{"formula": "indium bismuthide (InBi)", "sg": "P-6m2", "case": "uniaxial [0001] strain of -2%", "xc": "rev-vdW-DF2", "remark": "doubtful: the k-mesh, or the interpolation on it, may be too coarse", "density of electronic states g(E) within roughly 0.2 eV on either side of the Fermi level [states/eV per atom]": 0.559}
{"formula": "Mg3La3Pt2Zn", "sg": "P-62m", "xc": "DFT-r2SCAN", "density of electronic states g(E) within roughly 0.2 eV on either side of the Fermi level [states/eV per atom]": 0.627}